Compound; Space group; Case; Theory; Remark; Result
ordered Ga0.75Al0.25P; P-43m, No. 215; interstitial Cr atom, ordered alloy; r²SCAN with HSE06 band edges; "a lower state may be missing; a charge may not be stable"; "zero phonon line (electron capture at charge +2) 2.13 eV; relaxation energy (electron capture at charge +2) 0.13 eV; mean phonon energy (electron capture at charge +2) 40 meV; lower bound on the Huang Rhys factor (electron capture at charge +2) 3.2; classical barrier to nonradiative capture (electron capture at charge +2) 7.85 eV; emission width at 300 K (electron capture at charge +2) 0.21 eV"
ordered Mg0.25Zn0.75Se; P-43m, No. 215; P replacing Zn, ordered alloy; HSE; -; "zero phonon line (hole capture at charge 0) 1.64 eV; relaxation energy (hole capture at charge 0) 0.96 eV; mean phonon energy (hole capture at charge 0) 21 meV; lower bound on the Huang Rhys factor (hole capture at charge 0) 46.8; classical barrier to nonradiative capture (hole capture at charge 0) 0.12 eV; emission peak if radiative (hole capture at charge 0) 0.68 eV"
As2Se3; C2/m; interstitial Pd; r²SCAN+rVV10 with HSE06 band edges; "a lower state may be missing; this method missed its lab check on levels"; "zero phonon line (electron capture at charge +2) 0.79 eV; relaxation energy (electron capture at charge +2) 0.13 eV; mean phonon energy (electron capture at charge +2) 17 meV; lower bound on the Huang Rhys factor (electron capture at charge +2) 7.7; classical barrier to nonradiative capture (electron capture at charge +2) 0.87 eV; emission width at 300 K (electron capture at charge +2) 0.19 eV"
Zn2SnO4; P4_122, No. 91; interstitial Pd atom; r²SCAN with HSE06 band edges; "a lower state may be missing; an unsure finite-size correction"; "zero phonon line (electron capture at charge +3) 1.89 eV; relaxation energy (electron capture at charge +3) 1.10 eV; classical barrier to nonradiative capture (electron capture at charge +3) 0.14 eV"